r2SCAN+D4 run on MgS (Pmmn), Bi_Mg (site 2 of 2), 1 of 24 replaced (remark: doubtful) finished: theoretical maximum bandgap in the neighbourhood of the Fermi energy = 1.212 eV
optB88-vdW run on Ba₂AlSiP (P2₁/m), (010) surface, film 17.3 angstroms in thickness (remark: doubtful: it includes the strain energy of another functional's geometry) finished: E_surf = 0.84 J/m2
PET-MAD-S 1.6 (machine-learned potential) run on Fr₂GeAs₂ (Ibam) (remark: without LO-TO splitting) finished: ω_max(Γ) = 261 1/cm
HSE06 run on Zn₄SnGeO₈ (C2/m), neutral V_O (next to 1 Ge and 3 Zn), 28 atoms/cell finished: theoretical maximum bandgap in the neighbourhood of the Fermi energy = 2.155 eV, theoretical electronic gap between occupied and empty levels = 2.155 eV
HSE06 run on Ca₄PdN₂ (Cmcm) finished: a = 3.694 Å, length of lattice vector b = 12.11 Å, unit-cell parameter c = 12.34 Å
PBEsol run on In₂TaNbN₄ (P6̄m2) finished: average DOS within approximately ±0.4 eV of the Fermi level = 0.097 states/eV per atom
SOGGA run on CaRu₂S₆ (P3̄1m) (remark: doubtful: it includes the strain energy of another functional's geometry) finished: formation energy = -0.65 eV/atom
r2SCAN run on La₃SnO₃ (P1̄) finished: a = 3.976 Å, length of lattice vector b = 7.507 Å, unit-cell parameter c = 11.23 Å